DFT results

We ran r2SCAN meta-GGA on B3-type Zn$_{0.67}$Mg$_{0.33}$O:Al with cation-site occupancies of 8.33% Al and 4.17% compensating vacancies (cell and ions relaxed to zero stress, single Zn$_{26}$Mg$_{16}$Al$_4$O$_{48}$ SQS cell) (remark: not checked against measurements) and found that its lattice parameter a is 4.534 Å.